Q: What does BEEF-vdW give for rhombohedral NiGaF₆(101̄0) (R3̄) (7.1 Å film)?
A: The net magnetization is 0.23 Bohr magnetons per atom.

Task: estimate the HSE06 hybrid DFT result for hexagonal MnCuGa(101̄0) (P6̄2m) (8.1 Å film).
Answer: net magnetization 1.41 Bohr magnetons per atom

Task: estimate the DFT (PBEsol) result for rhombohedral KOsF₆(112̄0) (R3̄) (11.3 Å film).
Answer: net magnetization 0.38 Bohr magnetons per atom

Q: What does DFT (PBEsol) give for orthorhombic TiVO₄ (P2₁2₁2₁)?
A: The net magnetization is 0.17 Bohr magnetons per atom.